Calculated properties

1. PbMn₂O₆ (space group #162), Al atom occupying a Mn lattice site (Al(Mn)), 1 in 6: rev-vdW-DF2 (remark: not the ground state) electronic density of states near the Fermi level (within about 0.4 eV) 0.303 states/eV per atom, spin polarization near the Fermi level 78.91 %, net spin magnetisation per cell 13.86 μ_B, maximum local spin moment 2.476 μ_B
2. ZrCu9Zn2 (space group C2/m), neutral Zr-on-Zn antisite, 36-atom cell: PBEsol electronic density of states near the Fermi level (within about 0.4 eV) 0.477 states/eV per atom
3. ZrSnSe4 (space group Cmc21), sheet, 1 layer: r2SCAN+D3(BJ) heat of formation -0.9 eV/atom
4. Nb₂CSe₂ (space group #166), freestanding sheet, 2 layers: rev-vdW-DF2 cleaving energy 0.4 J/m^2
5. Hf6TiC5N2 (space group Cm): HSE03 electronic density of states near the Fermi level (within about 0.4 eV) 0.160 states/eV per atom
6. Li₂Cu₂TiS₄ (space group #121), (001) surface plane, 5.6 Å film: PBEsol E_vac − E_CBM 2.0 eV
7. ScBi₂S₄Cl (space group #12): r2SCAN heat of formation -1.1 eV/atom
8. PdAu3Sn6 (space group P3m1), (11-20) surface, 6.8 Å film: HSE06 calculated band-gap energy 0.0 eV
9. Sc3Hf2ZrRu3Ir3 (space group Imm2): PBEsol electronic density of states near the Fermi level (within about 0.4 eV) 0.327 states/eV per atom, GH 91.45 GPa, Young's modulus (Voigt–Reuss–Hill average) 237.5 GPa, highest Gamma-point phonon wavenumber of the calculated cell 292.2 cm^-1, enthalpy of mixing ΔH_mix from the F4̄3m end members ScZrRuIr and ScHfRuIr 0.451 meV/atom, Poisson's ratio from the Hill-averaged bulk and shear moduli 0.299
10. B2 PdAl (space group Pm-3m), Cd substituting for Al, 1 in 16: HSE06 (remark: doubtful: it includes the strain energy of another functional's geometry) substitution energy 0.9 eV
11. BaGe₂P₂ (space group #105): r2SCAN+D3(BJ) calculated widest band gap in the vicinity of the Fermi level 0.867 eV, calculated occupied-unoccupied gap 0.867 eV
12. BaAu₂AlSn (space group #129), neutral Sn monovacancy (V(Sn)), 30-atom cell, from the pure elements: HSE06 (remark: doubtful: it includes the strain energy of another functional's geometry) E_form 0.8 eV
13. Se (selenium) (space group #63), (010) surface plane, 7.8 Å film: PBEsol+D3(BJ) (remark: doubtful) electronic density of states near the Fermi level (within about 0.2 eV) 0.519 states/eV per atom
14. VMo11, (001) film, about 13 Å thick ({110} on the underlying cubic axes), with W for the outermost Mo: optB88-vdW (remark: doubtful) electronic density of states near the Fermi level (within about 0.2 eV) 0.734 states/eV per atom
15. BaAg₂ZnF₈ (space group #2), neutral F self-interstitial (Fᵢ), 36-atom cell: r2SCAN electronic density of states near the Fermi level (within about 0.4 eV) 0.383 states/eV per atom
16. Mn₂ZrCSi (space group #63), Ti atom occupying a Mn lattice site (Ti(Mn)), 1 in 12: r2SCAN electronic density of states near the Fermi level (within about 0.4 eV) 0.510 states/eV per atom, spin polarization near the Fermi level -1.86 %, net spin magnetisation per cell 14.72 μ_B, maximum local spin moment 1.819 μ_B
17. CdZn₅O₆ (space group #8), neutral O monovacancy (V(O)) (site 6 of 6), 24-atom cell, from the pure elements: PBEsol E_form 4.0 eV
18. RuIrPd (space group #156), (112̄0) surface plane, 5.4 Å film: r2SCAN+SOC (remark: doubtful: it includes the strain energy of another functional's geometry) surface energy γ 2.7 J/m^2
19. InGa2AlS6 (space group C2/c): SevenNet-l3i5+D3(BJ) (machine-learned potential) average volume per atom 20 Å³/atom
20. Y4N2Te3 (space group C2/m), (010) surface, 4.0 Å film: HSEsol calculated band-gap energy 2.9 eV
21. SiSTe (space group #14): HSE06+D3 average volume per atom 30 Å³/atom
22. In₃GaSb₄ (space group #38): PBEsol average volume per atom 35 Å³/atom
23. Ta5Ru6Ni (space group Immm), (001) surface, 6.4 Å film: HSE06 calculated band-gap energy 0.0 eV
24. TiNi₄Al₅ (space group #123), Co atom occupying a Ni lattice site (Co(Ni)) (site 2 of 2), 1 in 16: rMS-RPBEl electronic density of states near the Fermi level (within about 0.4 eV) 0.519 states/eV per atom
25. Zr5Fe4Rh (space group P4/mmm), (101) surface, 9.3 Å film: PBEsol mean nearest-neighbor separation 2.623 Å, z_max − z_min of the slab's atomic positions 8.448 Å, min. internuclear distance 2.546 Å
26. Sc₄RuZnGa₂ (space group #166), (101̄0) surface plane, 6.7 Å film: BEEF-vdW (remark: doubtful: it includes the strain energy of another functional's geometry) surface energy γ 1.5 J/m^2
27. BaAl₂S₄ (barium thioaluminate) (space group #97), (100) surface plane, 15.3 Å film: r2SCAN calculated band-gap energy 3.9 eV; vs expt.: bulk BaAl2S4 (cubic, Pa-3): band gap 4.1 eV
28. Ca₄GaP (space group #123), neutral P self-interstitial (Pᵢ), 24-atom cell, from the pure elements: BEEF-vdW (remark: doubtful: it includes the strain energy of another functional's geometry) E_form -1.6 eV
29. Zr₂W₂C₃ (space group #166), (112̄0) surface plane, 6.3 Å film: HSE12s calculated band-gap energy 0.0 eV
30. CoPtNi₂Al₄ (space group #139), neutral Co antisite on the Pt site (Co(Pt)), 32-atom cell: HSE06 electronic density of states near the Fermi level (within about 0.4 eV) 0.190 states/eV per atom, spin polarization near the Fermi level 18.64 %, net spin magnetisation per cell 9.115 μ_B, maximum local spin moment 1.607 μ_B
31. Ag2CdSiS4 (space group Pmn21), Bi substituting for S (site 1 of 3), 1 in 16: r2SCAN+D3(BJ) net spin magnetisation per cell 1 μ_B, maximum local spin moment 0.257 μ_B
32. Cu2Sn3 (space group P63/mmc), (0001) surface, 18.8 Å film: PBEsol electronic density of states near the Fermi level (within about 0.2 eV) 0.377 states/eV per atom